Calculated properties

With HSE06 on r2SCAN geometries, we obtain for an O atom (bonded to 2 In and 1 Ga; 3.37 Å from the defect) at an O vacancy with one H 2.1 Å away (charge -1; as H on metal; the missing O was bonded to 3 In; the metals nearest to the vacant site are In at 1.8 Å, In at 2.1 Å, In at 2.5 Å, In at 3.7 Å and In at 3.7 Å) in amorphous In-Ga-Zn oxide (In:Ga:Zn = 3:1:2) (remark: such values missed their lab check; a learned potential made the glass; the structure isn't a minimum in HSE06; it may ionize in a larger cell; metals trap two of the electrons, and in HSE06 such forms are almost never as stable as charge +1) a C_Q (e²qQ/h) of ¹⁷O of 5.68 MHz.

Calculations on 2H-MoS₂ (space group P63/mmc) with Sn replacing 4.17% of the Mo atoms (7.7×10²⁰ cm⁻³) (bulk layered crystal, periodic array of neutral dopants, at the undoped r2SCAN+rVV10 lattice, site symmetry mm2) with r2SCAN+rVV10 (remark: not checked against measurements; another form is close in energy, and other methods may prefer it) yield an average linear lattice expansion if the cell were free to relax of 0.358 %, a fractional change in the c lattice constant if the supercell were relaxed of -0.322 %, a stress-free strain perpendicular to c of 0.698 %, a solute lattice expansion coefficient (linear strain per solute number density) of 4.66 Å^3 and a theoretical strain-only band gap change ΔEg on doping of -0.030 eV.

With r²SCAN, we obtain for titanium aluminide (TiAl) (P4/mmm, no. 123) (L1₀ lattice, sheared in the [11̄0] direction on the (110) plane, remaining stresses relaxed) (remark: run without spin, though a magnetic state lies lower at the highest stress) a length of the most stretched Ti–Al bond at 17.5% shear strain of 2.999 Å, a length of the most stretched Ti–Al bond at 21% shear strain of 3.037 Å, a length of the most stretched Ti–Al bond at 22.5% shear strain of 3.054 Å, a length of the most stretched Ti–Al bond at 24.5% shear strain of 3.078 Å and a length of the most stretched Ti–Al bond at 28% shear strain of 3.128 Å.

Calculations on a free-standing ZrO₂ slab (parent phase: polar orthorhombic Pca21, orientation: (101), cation layers: 8) (bulk P ∥ c, 1×2 cell, 3 × [F⁻(ads) on the +P face, substitutional F_O on the −P face] per 74 Å² cell) with one-shot HSE06 on r2SCAN+rVV10 orbitals and geometries (remark: not checked against measurements; the bare film is only metastable) yield an ionization energy shift with respect to the bare film (referenced to the bulk band edge, average of both faces) of 0.62 eV.

With HSE06 on r2SCAN geometries, we obtain for an O atom (bonded to 1 In and 3 Ga; 3.67 Å from the defect) at an O vacancy with one H 3.0 Å away (charge -1; as H on metal; the missing O was bonded to 2 Ga and 1 Zn; the metals nearest to the vacant site are Zn at 1.8 Å, In at 2.0 Å, In at 2.5 Å, Ga at 3.3 Å and Ga at 3.5 Å) in amorphous In-Ga-Zn oxide (In:Ga:Zn = 2:3:1) (remark: such values missed their lab check; a learned potential made the glass; metals trap two of the electrons, and in HSE06 such forms are almost never as stable as charge +1; includes a lasting rearrangement of the glass) a C_Q (e²qQ/h) of ¹⁷O of 3.88 MHz.

With r2SCAN+rVV10, we obtain for tetragonal P42/nmc Hf₀.₅Zr₀.₅O₂ with Si and Ce substituting 3.12% and 3.12% of the cations, respectively (relaxed lattice parameters and positions (zero stress), one Hf₁₅Zr₁₅SiCeO₆₄ SQS, no configurational averaging) (remark: the tetragonal cell is distorted, and is tetragonal only on average) an effective coordination number of Ce of 7.7, an average first-shell bond length of Ce of 2.309 Å, an effective coordination number of O of 3.1 and an average first-shell bond length of O of 2.109 Å.

With ωB97M-V/SMD//B3LYP-D4 with no outer waters, we obtain for the aqueous conversion of [Zr(C4H4O5)(H2O)5]²⁺ (distorted capped trigonal prismatic, singlet, ligand bound by 1 alcohol O and 1 carboxyl O, protonated at carboxyl O) to [Zr(C4H5O5)(OH)(H2O)4]²⁺ (pentagonal bipyramidal, singlet, ligand bound by 1 alcohol OH and 1 carboxyl O, protonated at carboxyl O and coordinated alcohol O) (balanced by liquid water; ligand, in any protonation state: L-malate) (remark: not checked against measurements) a Gibbs energy change under standard-state conditions at 25 °C of 2.3 kJ/mol.

Calculations on a 2-atom Mo cluster on 4H-SiC(0001), with one H on each top Si atom (lowest form found, including any reaction with the surface) with PBEsol (remark: the same calculation in r2SCAN+rVV10 missed its lab check; it reacts with the surface, and a lower structure may well be missing) yield an energy gain per atom on clustering of isolated adatoms (positive if clustering is favorable) of 1.03 eV.